* LaSn (space group Pm-3m): PBEsol+U density of states within about 0.2 eV of the Fermi level 1.456 states/eV per atom, mean Fermi velocity 3.761 10⁵ m/s
* CrAl4 (space group I4/m), FM: LDA density of states within about 0.4 eV of the Fermi level 0.574 states/eV per atom, spin polarisation near the Fermi level -3.33 %, largest spin moment on one atom 0.212 μB
* Ga2IBr (space group C2/m): r²SCAN+D3(BJ) (remark: doubtful) mean electron mass 0.16 m_e
* K2NiF4-type Ca2SiO4 (space group I4/mmm), at 8 GPa: HSE06 lattice constant a 3.517 Å, lattice constant c 11.51 Å, density 4.018 g/cm³, mean distance to the nearest neighbour 1.915 Å, shortest distance from Si to its first shell of neighbours 1.758 Å, longest distance from Si to its first shell of neighbours 1.797 Å; vs experiment: Ca2SiO4 (K2NiF4 type, I4/mmm): a = 3.564, c = 11.66 Å (synthesized at 22-26 GPa, powder X-ray diffraction); Ca2SiO4 (belite) at ambient pressure: density 3.28 g/cm³
* PdCu4Ag2In2 (space group C2/m): PET-OMat-S (machine-learned potential) energy of formation -0.05 eV/atom
* Ag3NbS3Se (space group R3m): HSE06 volume 29.1 Å³/atom
* CsScMnI6 (space group P312): HSE06 density 3.831 g/cm³, mean distance to the nearest neighbour 3.008 Å, lattice constant a 7.519 Å, lattice constant c 8.802 Å, mean distance from the I site to its 2 nearest neighbours 2.907 Å
* Hg4AgAl3 (space group P4/mmm): r²SCAN volume 19.9 Å³/atom
* Hf2Zr2NbN5 (space group R-3m): PET-OMat-S (machine-learned potential) volume 11.7 Å³/atom
* AgCuAl2S4 (space group I-42m), +0.5% (001) biaxial strain: SCAN hole mass (harmonic mean over directions) 0.739 m_e
* Ba2SiSSe3 (space group P21/m): PBEsol calculated smallest direct gap 2.304 eV
* CuSnCl3 (space group Pm): r²SCAN calculated band gap 2.09 eV